DFT results

| formula | space group | case | functional | defect formation enthalpy ΔH<sub>f</sub> [eV] |
|---|---|---|---|---|
| Mn<sub>2</sub>Pt<sub>5</sub>Cu | Cmmm | neutral vacancy on the Mn sublattice, Mn-rich | DFT-r2SCAN | 2.9 |
| orthorhombic perovskite LaInO<sub>3</sub> | - | neutral vacancy on the O sublattice, O-rich | DFT-HSE06 | 4.7 |
| InGaAs2 | I-42d | neutral In vacancy, In-rich | DFT-r2SCAN | 3.7 |
| CoTi<sub>4</sub>(PO<sub>4</sub>)<sub>6</sub> | R-3 | neutral vacancy on the O sublattice, O-rich | r2SCAN+U | 4.6 |
| Ca<sub>3</sub>Y<sub>3</sub>ScAl<sub>6</sub>Sn<sub>3</sub>O<sub>24</sub> | R-3c | neutral vacancy on the O sublattice, O-rich | r2SCAN+rVV10 | 5.6 |
| GaHf<sub>6</sub>N<sub>3</sub> | P2<sub>1</sub>/m | neutral vacancy on the N sublattice, N-rich | DFT-r2SCAN | 4.0 |
| SrSnTe<sub>2</sub> | P-3m1 | neutral vacancy on the Sr sublattice, Sr-rich | DFT-r2SCAN | 4.4 |
| ScTi<sub>2</sub>V<sub>3</sub>Ga<sub>3</sub>C<sub>3</sub> | Cmc2<sub>1</sub> | neutral vacancy on the C sublattice, C-rich | DFT-r2SCAN | 3.1 |